Relaxed structures from a DFT study of the gas-phase ligand exchange AlH(CH3)2 + Al(N(CH3)2)3 → Al(N(CH3)2)(CH3)2 + AlH(N(CH3)2)2

They can include metastable forms and fragments. Learned potentials proposed many of the starting structures.

The products' complex (2 Al, 8 C, 25 H and 3 N atoms, singlet), relaxed in ωB97X-D3(BJ):
38
pbc="F F F"
Al 1.303 -0.97 -0.139
C 3.209 -1.086 0.323
H 3.403 -1.978 0.945
H 3.615 -0.22 0.87
H 3.823 -1.206 -0.588
C 0.514 -2.479 -1.121
H 1.049 -2.635 -2.075
H 0.631 -3.413 -0.544
H -0.556 -2.392 -1.369
H -0.107 2.438 1.213
Al -0.481 1.1 0.431
C 0.305 0.664 -2.341
H 1.093 0.364 -3.054
H -0.101 1.637 -2.665
H -0.503 -0.075 -2.396
N 0.838 0.743 -0.974
C 1.937 1.724 -0.924
H 2.325 1.817 0.1
H 2.771 1.418 -1.577
H 1.59 2.722 -1.242
C -3.134 2.051 0.183
H -3.989 1.701 0.798
H -2.642 2.868 0.734
H -3.562 2.483 -0.745
N -2.195 0.983 -0.097
C -2.818 -0.102 -0.818
H -3.659 -0.554 -0.251
H -3.231 0.227 -1.795
H -2.099 -0.909 -1.027
C 0.986 -0.054 2.57
H 0.341 0.385 3.35
H 1.728 0.705 2.286
H 1.526 -0.913 3.003
N 0.192 -0.464 1.398
C -0.822 -1.447 1.804
H -0.349 -2.337 2.256
H -1.407 -1.777 0.937
H -1.52 -1.016 2.542

An intermediate (2 Al, 8 C, 25 H and 3 N atoms, singlet), relaxed in ωB97X-D3(BJ):
38
pbc="F F F"
Al 0.745 -0.03 1.961
C 2.514 -0.7 2.461
H 2.443 -1.377 3.329
H 3.187 0.125 2.757
H 3.021 -1.259 1.656
C -0.548 0.67 3.249
H -0.238 1.649 3.654
H -1.549 0.8 2.806
H -0.659 -0.011 4.111
H -0.074 -1.296 1.056
Al -0.318 -0.459 -0.438
C -2.513 0.98 -1.5
H -3.287 0.551 -2.169
H -2.959 1.88 -1.026
H -1.688 1.328 -2.145
N -2.039 0.024 -0.524
C -3.091 -0.468 0.336
H -3.58 0.351 0.905
H -2.691 -1.182 1.073
H -3.89 -0.987 -0.232
C -0.159 -1.571 -3.049
H -0.299 -2.648 -3.275
H -1.154 -1.1 -3.073
H 0.438 -1.142 -3.88
N 0.468 -1.369 -1.76
C 1.742 -2.042 -1.647
H 2.132 -1.981 -0.617
H 2.514 -1.616 -2.322
H 1.658 -3.12 -1.892
C 0.065 2.291 0.386
H -0.032 2.752 -0.612
H -0.943 2.153 0.796
H 0.618 2.994 1.033
N 0.758 0.996 0.3
C 2.087 1.17 -0.306
H 2.002 1.555 -1.336
H 2.699 1.876 0.281
H 2.622 0.213 -0.348

The reactants' complex (2 Al, 8 C, 25 H and 3 N atoms, singlet), relaxed in ωB97X-D3(BJ):
38
pbc="F F F"
Al 0.027 -0.541 2.246
C 1.588 -0.485 3.422
H 1.358 0.073 4.346
H 2.463 0.001 2.958
H 1.902 -1.496 3.735
C -0.198 1.469 1.573
H -0.757 1.557 2.524
H 0.783 1.941 1.726
H -0.789 2.147 0.927
H -1.379 -1.069 2.78
Al -0.252 0.371 -0.252
C 1.782 -1.587 0.284
H 2.142 -2.381 0.961
H 1.97 -1.904 -0.754
H 2.369 -0.677 0.467
N 0.349 -1.32 0.501
C -0.456 -2.506 0.174
H -0.341 -2.778 -0.889
H -1.518 -2.309 0.363
H -0.15 -3.371 0.787
C 1.412 0.347 -2.492
H 2.507 0.165 -2.523
H 0.916 -0.639 -2.532
H 1.146 0.876 -3.431
N 1.009 1.083 -1.313
C 1.582 2.407 -1.274
H 1.256 2.957 -0.378
H 1.293 3.017 -2.155
H 2.692 2.379 -1.254
C -3.086 -0.106 -0.074
H -3.582 -1.018 -0.47
H -2.8 -0.318 0.97
H -3.858 0.69 -0.047
N -1.937 0.283 -0.86
C -2.287 0.614 -2.224
H -2.721 -0.251 -2.769
H -3.037 1.431 -2.273
H -1.399 0.949 -2.781
